Simulation summary

r2SCAN gives a copper(II) hexafluorotitanate(0 0 1) slab (P-1) (half a plane of Cu termination above 3 F) a local moment on the copper atoms nearest the surface of 0.77 μ_B.
r2SCAN gives a CrB-type manganese monoboride(0 1 0) slab (Mn termination above B) a local moment on the manganese atoms nearest the surface of 3.24 μ_B.
r2SCAN gives a RhNi2Fe(1 1 1) slab (P4/mmm) (RhNi2Fe termination above RhNi2Fe) a local moment on the iron atoms nearest the surface of 3.31 μ_B, a local moment on the nickel atoms nearest the surface of 0.91 μ_B and a local moment on the rhodium atoms nearest the surface of 0.79 μ_B.
r2SCAN predicts that a Ti5NaSe8(2 0 -1) slab (C2/m) (half a plane of Na termination above Se) has a local moment on the titanium atoms nearest the surface of 0.35 μ_B.
r2SCAN predicts that a L10 CuNi(1 0 0) slab (half a plane of Ni termination above Cu) has a local moment on the nickel atoms nearest the surface of 0.78 μ_B.
r2SCAN predicts that a Pd2NpSi2(1 0 3) slab (I4/mmm) (Pd termination above Si) has a local moment on the neptunium atoms nearest the surface of 3.82 μ_B.
r2SCAN+U gives a monoclinic potassium chromium trifluoride(0 2 1) slab (2 F termination above F) a local moment on the chromium atoms nearest the surface of 2.96 μ_B.
r2SCAN+rVV10 gives a VIn2Te4(0001) slab (P-3m1) (Te termination above In) a local moment on the vanadium atoms nearest the surface of 2.60 μ_B.
r2SCAN gives the (101) surface of Cr2Al (I4/mmm) (ending in Cr over Al) a local moment on the chromium atoms nearest the surface of 3.56 μ_B.
r2SCAN predicts that a Heusler GaFeCo2(1 0 0) slab (half a plane of FeGa termination above 2 Co) has a local moment on the iron atoms nearest the surface of 3.11 μ_B and a local moment on the cobalt atoms nearest the surface of 1.64 μ_B.
r2SCAN predicts that the (11-20) surface of Ca3CoRhO6 (R-3c) (ending in 2 Ca over 2 O) has a local moment on the cobalt atoms nearest the surface of 2.71 μ_B and a local moment on the rhodium atoms nearest the surface of 0.29 μ_B.
r2SCAN gives a PtAgTeO6(0 0 1) slab (C2/c) (half a plane of Ag termination above 3 O) a local moment on the silver atoms nearest the surface of 0.00 μ_B.
r2SCAN+U gives an alpha-manganese sulfate(1 1 0) slab (O termination above S and 2 O) a local moment on the manganese atoms nearest the surface of 4.11 μ_B.
r2SCAN+U predicts that the (111) surface of K2MnF6 (Fm-3m) (ending in K over 3 F) has a local moment on the manganese atoms nearest the surface of 2.50 μ_B.
r2SCAN predicts that a GdP5(1 0 0) slab (P2_1/m) (half a plane of Gd termination above 3 P, 2 P, 2 P, 3 P, 2 Gd and 3 P) has a local moment on the gadolinium atoms nearest the surface of 6.98 μ_B.
r2SCAN predicts that a Sn6Mn6Zr(10-11) slab (P6/mmm) (2 Sn termination above 3 Mn) has a local moment on the manganese atoms nearest the surface of 3.98 μ_B.